DFT results

At the r²SCAN-D4//ωB97X-D3(BJ) level, gaseous Ru(CO)(tBu-dad)⁻ (doublet, anion of: carbonyl(1,4-di-tert-butyl-1,4-diazabutadiene)ruthenium) shows a quartet–doublet electronic energy gap (EQ − ED) of 0.12 eV.